With r2SCAN, we obtain for zirconium disilicide (Cmcm) (C49-type, c < a < b, uniaxial tensile stress along [010], other stress components zero) a Cauchy stress at 15% tensile strain of 17.5 GPa, a Cauchy stress at 17.5% tensile strain of 18.7 GPa, a Cauchy stress at 20% tensile strain of 19.0 GPa and a Cauchy stress at 22.5% tensile strain of 18.4 GPa.

With RPBE, we obtain for diplatinum silicide (I4/mmm) (under uniaxial tension along [001], all other stress components relaxed) (remark: past the first instability in r2SCAN) a Cauchy stress at 17.5% tensile strain of 21.4 GPa, a Cauchy stress at 20% tensile strain of 23.5 GPa, a Cauchy stress at 22.5% tensile strain of 25.3 GPa, a Cauchy stress at 25% tensile strain of 27.1 GPa, a Cauchy stress at 27.5% tensile strain of 28.4 GPa and a Cauchy stress at 30% tensile strain of 29.2 GPa.

With RPBE, we obtain for an ordered alloy with Nb on 1 of 16 Mo sites in Mo (Im-3m) (neutral Mo15Nb cell of symmetry Pm-3m, in tension along [100], other stresses relaxed) a Cauchy stress at 12.5% tensile strain of 27.1 GPa, a Cauchy stress at 13.8% tensile strain of 26.9 GPa and a Cauchy stress at 15% tensile strain of 25.9 GPa.

With r2SCAN, we obtain for cobalt (Fm-3m) (under uniaxial tension along [100], all other stress components relaxed) (remark: past the first instability in PBEsol) a Cauchy stress at 35% tensile strain of 37.1 GPa, a Cauchy stress at 37.5% tensile strain of 37.8 GPa, a Cauchy stress at 40% tensile strain of 38.2 GPa, a Cauchy stress at 42.5% tensile strain of 38.4 GPa, a Cauchy stress at 45% tensile strain of 38.3 GPa and a Cauchy stress at 47.5% tensile strain of 37.7 GPa.

Calculations on iridium monosilicide (Pnma) (MnP prototype, b < a < c setting, [001] tensile loading, other stresses relaxed to zero) with r2SCAN yield a Cauchy stress at 15% tensile strain of 25.9 GPa, a Cauchy stress at 17.5% tensile strain of 26.8 GPa, a Cauchy stress at 18.8% tensile strain of 26.6 GPa and a Cauchy stress at 20% tensile strain of 24.3 GPa.

Calculations on indium arsenide (F-43m) (pulled along [111] under a steady isostatic pressure of 4 GPa, otherwise free to deform, stress and strain zeroed after pressurization) with r2SCAN yield a Cauchy stress at 25% tensile strain of 14.3 GPa.

With r²SCAN+rVV10, we obtain for molybdenum disulfide (P6<sub>3</sub>/mmc) (2H, uniaxial tensile stress along [0001]) a Cauchy stress at 11.3% tensile strain of 1.80 GPa, a Cauchy stress at 11.9% tensile strain of 1.79 GPa, a Cauchy stress at 12.5% tensile strain of 1.77 GPa, a Cauchy stress at 13.1% tensile strain of 1.75 GPa, a Cauchy stress at 13.8% tensile strain of 1.71 GPa and a Cauchy stress at 15% tensile strain of 1.64 GPa.

Calculations on aluminum arsenide (F-43m) (pulled along [111] under a steady isostatic pressure of 4 GPa, otherwise free to deform, stress and strain zeroed after pressurization) with PBEsol yield a Cauchy stress at 1% tensile strain of 1.34 GPa, a Cauchy stress at 2.5% tensile strain of 3.34 GPa, a Cauchy stress at 5% tensile strain of 6.61 GPa, a Cauchy stress at 7.5% tensile strain of 9.80 GPa, a Cauchy stress at 10% tensile strain of 12.7 GPa and a Cauchy stress at 12.5% tensile strain of 15.2 GPa.

With RPBE, we obtain for ruthenium (P6<sub>3</sub>/mmc) (under uniaxial tension along [2-1-13], all other stress components relaxed) a Cauchy stress at 1% tensile strain of 4.58 GPa, a Cauchy stress at 2.5% tensile strain of 10.8 GPa and a Cauchy stress at 5% tensile strain of 19.4 GPa.

Calculations on cadmium sulfide (F-43m) (under uniaxial tension along [110], all other stress components relaxed) with r2SCAN yield a Cauchy stress at 1% tensile strain of 0.49 GPa, a Cauchy stress at 2.5% tensile strain of 1.21 GPa, a Cauchy stress at 5% tensile strain of 2.29 GPa, a Cauchy stress at 7.5% tensile strain of 3.27 GPa, a Cauchy stress at 10% tensile strain of 4.12 GPa and a Cauchy stress at 12.5% tensile strain of 4.80 GPa.

Calculations on potassium tantalate (Pm-3m) (cubic perovskite, [111] uniaxial-stress tensile loading, transverse and shear stresses relaxed) with RPBE (remark: past the first instability in r2SCAN) yield a Cauchy stress at 30% tensile strain of 54.6 GPa, a Cauchy stress at 32.5% tensile strain of 57.1 GPa, a Cauchy stress at 35% tensile strain of 59.2 GPa, a Cauchy stress at 37.5% tensile strain of 61.0 GPa, a Cauchy stress at 40% tensile strain of 62.3 GPa and a Cauchy stress at 42.5% tensile strain of 63.1 GPa.

With PBEsol, we obtain for CuZn (Pm-3m) (under uniaxial tension along [111], all other stress components relaxed) (remark: past the first instability in r2SCAN) a Cauchy stress at 5% tensile strain of 9.02 GPa, a Cauchy stress at 7.5% tensile strain of 11.8 GPa, a Cauchy stress at 10% tensile strain of 13.5 GPa, a Cauchy stress at 12.5% tensile strain of 15.1 GPa, a Cauchy stress at 15% tensile strain of 15.6 GPa and a Cauchy stress at 17.5% tensile strain of 16.0 GPa.